DFT results

[PBEsol on HSE06 geometries] θ-Al2O3, Hf-H pair (Hf_Al–H_i), charge -1, spin 1/2, on the Al site with 6 O at a mean 1.93 Å, about Cs symmetry, nucleus: H with 2 Al at 1.77 Å and 1 Hf at 1.96 Å, part of the defect, 1.96 Å from the atom with the most spin: isotropic component of the ¹H hyperfine tensor = -14.5 MHz, ¹H anisotropic hyperfine constant b (A∥ = a + 2b) = 6.79 MHz, N↑ − N↓ in the atom's Voronoi cell = 0.097 electrons
[HSE06 hybrid DFT] rutile (TiO2), substitutional Ir impurity at the Ti site (IrTi), charge +3, spin 1, about D2h symmetry, nucleus: O with 3 Ti at 1.93 to 2.01 Å, 3.5 Å from the atom with the most spin, mean of 4 alike (remark: the ground state is unsure): isotropic ¹⁷O HFCC = -0.82 MHz, A_dip(¹⁷O) (A∥ = A_iso + 2A_dip) = -1.16 MHz, N↑ − N↓ in the atom's Voronoi cell = 0.013 electrons, PAW-sphere p spin population of the atom = 0.012 electrons
[HSE06-D3(BJ)//r2SCAN+rVV10 with a ωB97M-V cluster correction] amorphous SiO2 terminated with free OH groups at 1.4 per nm², etch step (*O)2SiF2 + HF(g) + H2O(g) → (*O)SiF3 + *OH + H2O(g) (HF breaking the Si-O back bond, with H2O as the proton's relay; once the site has reacted with 1 HF), at the Si that starts bonded to F at 1.58, F at 1.58, O at 1.59 and O at 1.60 Å, whose 1.60 Å bond breaks, 1.45 nm² cell (remark: not checked against measurements; a better way to the gas may need less; one patch of a glass that a learned potential made; one site of one small amorphous model; the surface is metastable, as it has a lower form): desorption energy of the gas-phase product = 1.16 eV
[RPBE at r2SCAN's lattice] AlAs, Si-vacancy pair (SiAl–VAl), charge 0, Cs symmetry, atom: the defect's Si, with 4 As as neighbours (remark: the ground state's spin is unsure): highest single-atom vibrational wavenumber in a 64-site cell with one k-point and all other atoms frozen = 352 cm⁻¹
[ωB97M-V//ωB97X-D3(BJ)] gas-phase dissociation S(OH)(OtBu)⁻ (rearranged) → S(OtBu) + OH⁻ (remark: not checked against measurements): dissociation energy at 0 K = 2.64 eV
[r2SCAN on HSE06 geometries] wurtzite GaN [P63mc], Mn on Ga's site next to O on N's site, charge 0, spin 5/2, about Cs symmetry, nucleus: Ga with 4 N at 1.90 to 1.96 Å, 3.2 Å from the atom with the most spin (remark: the isotropic part lacks core polarization; in a test radical the isotropic part was over 25% off the all-electron value): ⁶⁹Ga isotropic hyperfine coupling = 10.5 MHz, Ga-69 dipolar hyperfine constant A_dip (A∥ = A_iso + 2A_dip) = 0.71 MHz
[DFT (PBEsol)] Al2La [Fd-3m, cubic], site-exchange disorder, long-range order parameter 0.01, where 1 is ordered and 0 random (remark: the lattice partly rebuilt itself on relaxing; a cell changed shape, which a film might not allow; not fully relaxed): ρ = 4.51 g/cm^3, volume dilatation referred to a perfect lattice of as many sites (uncertain by no less than 0.5 percentage points) = 8.5 %
[transition-state theory on RPBE//r2SCAN+rVV10] β2(2×4) GaAs (001) slab with an otherwise bare surface, reaction AsH3(g) + Cl* → AsH2* + HCl(g) (exchange with a surface group; the molecule's H atom bonds to the surface group's Cl atom, and the rest of the molecule stays on the surface) at a surface Ga atom at the trench's edge, a neighbouring As bears H, 2.55 nm² cell (remark: not checked against measurements): log₁₀ of the rate of crossing the barrier from the gas, per free site, in s⁻¹, at p = 1 Torr and T = 400 °C = -8.4, log₁₀ of the rate of crossing the barrier from the gas, per free site, in s⁻¹, at p = 1 Torr and T = 550 °C = -6.2, log₁₀ of the rate of crossing the barrier from the gas, per free site, in s⁻¹, at p = 1 Torr and T = 700 °C = -4.7
[LAK on r2SCAN geometries] amorphous In2O3 (a-In2O3), In atom (neighbours O at 2.11, 2.12, 2.12 and 2.13 Å; H at 2.05 Å; nearest metal In at 3.27 Å; 2.05 Å from the defect) at interstitial H (charge -1; as H on metal; nearest metals In at 2.0 Å, In at 2.1 Å, In at 2.4 Å, In at 2.8 Å and In at 3.3 Å) (remark: such values missed their lab check, which had only other elements; a learned potential made the glass; usually not the lowest form at this charge): indium-115 quadrupolar coupling C_Q = 285 MHz, electric-field-gradient (EFG) asymmetry η = 0.28
[r2SCAN on r2SCAN+rVV10 geometries] non-crystalline GeSe2, reaction Se-Se + CH3OH → Se-OCH3 + H-Se of one molecule with one Se-Se bond, lowest found in a search over such bonds (remark: barely checked against measurements; a learned potential made the glass; probably about 0.2 eV too low, to judge by coupled cluster on molecules; a higher saddle may lie on the way): saddle-point energy (isolated molecule + pristine glass taken as zero) = 1.68 eV
[RPBE//r2SCAN+rVV10] 2×1-reconstructed clean Ge(001), reaction Si3H8(g) → Si3H7* + H* (dissociative adsorption) at neighbouring atoms of two dimers in one row (bare Ge and bare Ge), 2.56 nm² cell (remark: not checked against measurements): adsorption energy before reaction (negative if bound) = 0.67 eV, reaction energy relative to the separated reactants = -0.39 eV
[harmonic transition-state theory on RPBE//rev-vdW-DF2] the reaction Ru(EtCp)(dmpd)* + O* → Ru(cyclo[C(CH2CH3)CCHCHCH])(dmpd)* + OH* on Ru(10-15), dmpd: 2,4-dimethylpentadienyl (remark: an adsorbate's ring lies on the surface, and has nearly left its metal; the barrier may be far too high, as the path may not begin at the reactant's lowest pose): log10(k_rev/s⁻¹) at 300 °C, per site at unit coverages = -9.3